Computed values

At the DFT (PBEsol) level, CdPbAsP [Cc] (remark: without LO-TO splitting) shows a maximum zone-center phonon frequency (no LO-TO splitting) of 291 cm^-1.

According to DFT (PBEsol), Ti4AuInC2 [P-6m2, #187] (remark: without LO-TO splitting) has a maximum zone-center phonon frequency (no LO-TO splitting) of 639 cm^-1.

At the DFT (PBEsol) level, Sr5SnSe6 [C2/m, #12] (remark: without LO-TO splitting) shows a maximum zone-center phonon frequency (no LO-TO splitting) of 162 cm^-1.

At the DFT (PBEsol) level, Ta3Nb4Co6 [R-3m, #166] (remark: without LO-TO splitting) shows a maximum zone-center phonon frequency (no LO-TO splitting) of 313 cm^-1.

According to DFT (PBEsol), Ca3Pd2Sn3 [C2/m, #12] (remark: without LO-TO splitting) has a maximum zone-center phonon frequency (no LO-TO splitting) of 222 cm^-1.

At the PET-OMAD-S (machine-learned potential) level, Mg3Y4Bi [R-3m] (remark: without LO-TO splitting) shows a maximum zone-center phonon frequency (no LO-TO splitting) of 217 cm^-1.

At the DFT (PBEsol) level, Au2AgCuIn [R3m] (remark: without LO-TO splitting) shows a maximum zone-center phonon frequency (no LO-TO splitting) of 199 cm^-1.

At the PET-OMat-S (machine-learned potential) level, Ag3ZnIn8 [Pm-3m, #221] (remark: without LO-TO splitting) shows a maximum zone-center phonon frequency (no LO-TO splitting) of 142 cm^-1.

At the AM05 level, Zr2TiNi [P4mm, #99] (remark: without LO-TO splitting) shows a maximum zone-center phonon frequency (no LO-TO splitting) of 261 cm^-1.

According to PET-OMAD-S (machine-learned potential), Zr2ZnC [Cmcm] (remark: without LO-TO splitting) has a maximum zone-center phonon frequency (no LO-TO splitting) of 555 cm^-1.

At the Stillinger-Weber (force field) level, CdHg4STe4 [Imm2, #44] (remark: without LO-TO splitting) shows a maximum zone-center phonon frequency (no LO-TO splitting) of 341 cm^-1.

According to DFT (PBEsol), Ca4AgCuN2 [Amm2, #38] (remark: without LO-TO splitting) has a maximum zone-center phonon frequency (no LO-TO splitting) of 459 cm^-1.

At the DFT (PBEsol) level, Hf2ZrN2 [R3m, #160] (remark: without LO-TO splitting) shows a maximum zone-center phonon frequency (no LO-TO splitting) of 502 cm^-1.

According to DFT (PBEsol), Ag2H2F5 [Immm] (remark: without LO-TO splitting) has a maximum zone-center phonon frequency (no LO-TO splitting) of 1951 cm^-1.

At the PET-OMat-S (machine-learned potential) level, AuCuSn3 [P-1, #2] (remark: without LO-TO splitting) shows a maximum zone-center phonon frequency (no LO-TO splitting) of 164 cm^-1.

According to SevenNet-l3i5 (machine-learned potential), Y5SiSe5 [C2/m, #12] (remark: without LO-TO splitting) has a maximum zone-center phonon frequency (no LO-TO splitting) of 310 cm^-1.

According to MACE-MPA-0 (machine-learned potential), K2CdGeSe4 [I-42m] (remark: without LO-TO splitting) has a maximum zone-center phonon frequency (no LO-TO splitting) of 245 cm^-1.

According to rVV10, Bi2O2BrI [P4mm, #99] (remark: without LO-TO splitting) has a maximum zone-center phonon frequency (no LO-TO splitting) of 423 cm^-1.

According to PET-OMat-S (machine-learned potential), AuAg4 [I4/mmm, #139] (remark: without LO-TO splitting) has a maximum zone-center phonon frequency (no LO-TO splitting) of 151 cm^-1.

According to PET-OMAD-S (machine-learned potential), Ti3V2C5 [C2/m, #12] (remark: without LO-TO splitting) has a maximum zone-center phonon frequency (no LO-TO splitting) of 679 cm^-1.

At the MACE-MPA-0 (machine-learned potential) level, Cu2Ru3O8 [C2/m, #12] (remark: doubtful: it relaxed to a cell whose proportions differ from the given one's by over 8%; without LO-TO splitting) shows a maximum zone-center phonon frequency (no LO-TO splitting) of 613 cm^-1.

At the MACE-MPA-0 (machine-learned potential) level, Ir3Rh3Pt [R-3, #148] (remark: without LO-TO splitting) shows a maximum zone-center phonon frequency (no LO-TO splitting) of 218 cm^-1.

At the DFT (PBEsol) level, YScRuAg [P4mm, #99] (remark: without LO-TO splitting) shows a maximum zone-center phonon frequency (no LO-TO splitting) of 262 cm^-1.

According to PET-MAD-S 1.6 (machine-learned potential), Ti5In [Cmmm] (remark: without LO-TO splitting) has a maximum zone-center phonon frequency (no LO-TO splitting) of 231 cm^-1.

At the DFT (PBEsol) level, FrK2CrO4 [I-42m, #121] (remark: without LO-TO splitting) shows a maximum zone-center phonon frequency (no LO-TO splitting) of 793 cm^-1.

According to PET-OMat-S (machine-learned potential), InSnSe3 [P-1, #2] (remark: without LO-TO splitting) has a maximum zone-center phonon frequency (no LO-TO splitting) of 187 cm^-1.

According to PET-MAD-S 1.6 (machine-learned potential), ScZr2Au6 [C2/m, #12] (remark: without LO-TO splitting) has a maximum zone-center phonon frequency (no LO-TO splitting) of 216 cm^-1.

According to PET-OMat-S (machine-learned potential), Mn8Co [I4/mmm, #139] (remark: not the ground state; without LO-TO splitting) has a maximum zone-center phonon frequency (no LO-TO splitting) of 259 cm^-1.

At the SevenNet-0 (machine-learned potential) level, Ti2VSi6 [C222, #21] (remark: without LO-TO splitting) shows a maximum zone-center phonon frequency (no LO-TO splitting) of 356 cm^-1.

At the PET-OMat-S (machine-learned potential) level, Pd3AgTe [P2_1/m, #11] (remark: without LO-TO splitting) shows a maximum zone-center phonon frequency (no LO-TO splitting) of 170 cm^-1.

At the PET-OMat-S (machine-learned potential) level, TiAlNb2C4 [C2/m, #12] (remark: without LO-TO splitting) shows a maximum zone-center phonon frequency (no LO-TO splitting) of 711 cm^-1.

At the MACE-MPA-0 (machine-learned potential) level, Ba2CaRuO6 [Fm-3m, #225] (remark: not the ground state; without LO-TO splitting) shows a maximum zone-center phonon frequency (no LO-TO splitting) of 711 cm^-1.